Computed values

Formula & Case & Method & Remark & Segregation energy from substitutional solution in bulk ruthenium (negative when the solute is bound) [eV] \\
\hline
Al at the Σ13 symmetric tilt grain boundary of hcp Ru with boundary plane (31$\bar{4}$0) and tilt axis [0001] & solute swapped for a Ru atom 2.5 Å from the plane of the boundary, one per 0.83 nm² of boundary area & DFT-r2SCAN & this method missed its lab check & -0.28 \\